First-principles data

With r2SCAN, we obtain for the (010) face of WNbTaSi$_6$ [Fmm2] (8.0 Å film) (remark: doubtful) a density of states within about 0.2 eV of the Fermi energy of 0.450 states/eV per atom.
With LDA, we obtain for the (100) surface of Ni2GaGe2 [Pmmn] (8.0 Å film) a density of states within about 0.2 eV of the Fermi energy of 0.389 states/eV per atom.
Calculations on GaPt$_2$Mg$_4$Ge [P$\bar{6}$m2] with HSE06 yield a density of states within about 0.2 eV of the Fermi energy of 0.133 states/eV per atom.
Calculations on a (0001)-oriented film of Co$_3$Fe$_2$ (about 8 Å thick ({111} on the underlying cubic axes), with Ni for the outermost Co) with optB88-vdW yield a density of states within about 0.2 eV of the Fermi energy of 0.933 states/eV per atom, a spin polarisation near the Fermi level of -71.08 % and a max. atomic spin moment m$_s$ of 2.820 μ_B.
Calculations on the (100) face of AlPt$_7$Ge$_2$ [I4/mmm] (4.0 Å film) with HSE06 yield a density of states within about 0.2 eV of the Fermi energy of 0.380 states/eV per atom.
Calculations on the (10$\bar{1}$0) face of Ir$_2$Ti$_3$Ge$_3$ [P$\bar{6}$2m] (6.1 Å film) with r2SCAN yield a density of states within about 0.2 eV of the Fermi energy of 0.749 states/eV per atom.
Calculations on a (100) film of TaIr2Ga (about 8 Å thick ({110} on the underlying tetragonal axes)) with HLE17 (remark: doubtful) yield a density of states within about 0.2 eV of the Fermi energy of 0.708 states/eV per atom.
Calculations on the (100) face of ZnPt$_2$ScSr [I$\bar{4}$m2] (4.2 Å film) with HSE06 (remark: doubtful) yield a density of states within about 0.2 eV of the Fermi energy of 0.693 states/eV per atom.